Simulation summary

crystal  space group  system  theory  remark  work function φ [eV]
AgCu (110) surface  P4/mmm  t_film = 6.1 Å  HSE06  -  4.34
fully lithiated graphite (LiC6)  -  (10-10) surface, t_film = 3.7 Å  LDA  -  6.38
WTi2VC4  -  (11-20) film, about 8 Å thick  PBEsol  -  4.17
NbMo3S8  -  sheet  optB88-vdW  -  6.06
CaCo2Si2  -  (100) film, about 10 Å thick  PBEsol  -  4.17
Hf3RhCo2Al3 (10-10) surface  P-62m  t_film = 5.9 Å  HSE06  -  3.56
Ta3Mo  -  (100) slab, around 9 Å thick, {110} surface in the parent cubic setting, substitutional Cr on the outermost Mo sites  r2SCAN  -  4.71
Sc2Pd3Sn2 (11-20) surface  R3m  t_film = 6.8 Å  LDA  -  3.96
TiV3 (001) surface  Cmcm  t_film = 8.4 Å  LDA  -  4.73
Ti4Ta4W3 (100) surface  C2/m  t_film = 14.4 Å  r2SCAN  -  3.45
TiNbWAl (110) surface  F-43m  t_film = 11.2 Å  r2SCAN  -  4.56
zinc-blende BP (110) surface  F-43m  t_film = 4.8 Å  LDA  -  6.01
W3MoC4 (11-20) surface  P-6m2  t_film = 7.2 Å  r2SCAN+SOC  -  4.60
Ag5Cu  -  (010) slab, ~8 Å thick ({11-20} of the parent hexagonal lattice), outermost Ag replaced by Au  PBEsol  -  4.94
Ta6RhPt5 (001) surface  Immm  t_film = 5.9 Å  HSE06  doubtful  4.60
Ga2AlN2As (100) surface  Imm2  t_film = 5.1 Å  r2SCAN  -  4.19